Calculated properties

formula, symmetry, system, method, remark, result
cubic GaP, -, "Cu-for-Ga substitution, charge 0, spin 1, about C3v symmetry, nucleus: P with 4 Ga at 2.36 to 2.38 Å, 5.92 Å from the atom with the most spin, mean of 6 alike", PBEsol on HSE06 geometries, sensitive to the k-mesh, atomic spin population (Voronoi partitioning) 0.037 electrons
monoclinic HfO2, P2_1/c, "Sn-for-Hf substitution next to a Ti-for-Hf substitution, charge +1, spin 1/2, about C1 symmetry, nucleus: Ti with 7 O at 1.89 to 2.24 Å, part of the defect, 2.06 Å from the atom with the most spin", HSE06, -, atomic spin population (Voronoi partitioning) -0.035 electrons; local s-channel spin population (PAW-sphere projection) -0.002 electrons; p-orbital spin population in the atom's PAW sphere -0.003 electrons; d contribution to the site's PAW-sphere spin magnetisation -0.034 electrons